DFT results

Crystal & Space group & Case & Theory & Remark & Result & expt. \\
\hline
aluminium nitride (AlN) & Fm$\bar{3}$m, No. 225 & (1 1 0) facet, d$_{slab}$ = 8.6 Å & HSE & - & computed bandgap energy 2.20 eV & bulk AlN (wurtzite, P63mc): band gap 6.2 eV (298 K) \\
stannic sulfide (SnS$_{2}$) & I$\bar{4}$2d, No. 122 & (1 1 0) facet, d$_{slab}$ = 10.2 Å & MACE-MPA-0 (machine-learned potential) & - & surface formation energy 0.42 J/m² & - \\
In$_{2}$GaN$_{3}$ & P3m1, No. 156 & point defect Cd$_{Ga}$ (site 1 of 2), substituted fraction x = 1/6 & PET-OMat-S (machine-learned potential) & - & ΔE$_{sub}$ 2.02 eV & - \\
wurtzite magnesium monoxide & P6$_{3}$mc, No. 186 & (10$\bar{1}$0) facet, d$_{slab}$ = 11.4 Å & PBEsol+D3(BJ) & - & ionization potential 5.50 eV & MgO (Fm-3m): ionisation energy 6.7 eV (MIES) \\
Mg$_{3}$NP & Pnma, No. 62 & neutral point defect P$_{N}$, relative to the pure elements, supercell of 40 atoms & GGA-PBE & - & ΔE$_{f}$ 2.60 eV & - \\
palladium monoselenide (PdSe) & P4$_{2}$/m, No. 84 & point defect Au$_{Pd}$ (site 2 of 3), substituted fraction x = 1/16 & GGA-PBEsol & - & cell parameter a 6.732 Å; unit-cell edge length c 6.917 Å; average distance from the dopant site to its 4 nearest neighbors 2.495 Å; per-atom volume change ΔV/V$_{0}$ 0.625 % & - \\
WMo3 & Cmmm & (010) surface, 4.4 Å film & WC & doubtful & D(E) averaged from about 0.2 eV below to about 0.2 eV above E$_{F}$ 1.012 states/eV per atom & - \\
CrSBr & Pmmn & sheet, 1 layer & DFT-LDA & - & maximum atom-resolved spin moment 2.711 Bohr magnetons & - \\
TiTaNbAl$_{9}$ & Cm, No. 8 & - & GGA-PBEsol & - & cell volume per atom 15.7 Å³/atom & - \\
AgInS2 & Pna21 & (010) surface, 8.2 Å film & GGA-PBEsol & - & surface formation energy 0.39 J/m² & - \\
Ti$_{2}$VC$_{3}$ & Immm, No. 71 & - & PET-MAD-S 1.6 (machine-learned potential) & - & G$_{VRH}$ 164.0 GPa; E$_{VRH}$ 400.2 GPa; frequency of the highest optical mode at Γ in the computed cell 661.6 cm^-1; mixing energy relative to TiC and VC in the Fm$\bar{3}$m structure -5.574 meV atom⁻¹; polycrystalline Poisson's ratio ν (Hill average) 0.220; v$_{L}$ (polycrystal) 9.421 km s⁻¹ & - \\
MgAg2 & Immm & (001) surface, 13.3 Å film & DFT-LDA & - & average nearest-neighbor distance 2.787 Å; height difference between the highest and lowest nuclei in the film 11.44 Å; shortest interatomic distance 2.761 Å & - \\